Calculated properties

## model SiOCH: methylated a-SiO2, 2.8 Si-CH3 nm⁻², 1.4 OH nm⁻², bis(2,4-dimethylpentadienyl)ruthenium adsorbed, 1.45 nm² cell
r2SCAN+rVV10 results
remark: one patch of a glass that a learned potential made; the slab may have a lower form
change in the cell's dipole moment on adsorption (positive if its positive end points outward): 0.26 e Å
zero-point correction to the adsorption energy: 0.05 eV
harmonic entropy of adsorption (250 °C, 1 bar): -195 J/(mol K)